Ta5W4 (space group P-3m1) / PET-OMat-S (machine-learned potential) / frequency of the lowest Γ-point optical mode (negative values denote imaginary frequencies): 89.23 cm⁻¹